First-principles data

Mo on the Si site at the (114)[1-10] symmetric tilt grain boundary in C11b WSi2, solute at the Si site with the most free volume, 1 atom per 0.82 nm² by r2SCAN meta-GGA (remark: not checked against measurements; the solute relaxes over 1 Å off that site) => segregation energy relative to a substitutional site in bulk WSi2 (negative = favorable segregation) -2.71 eV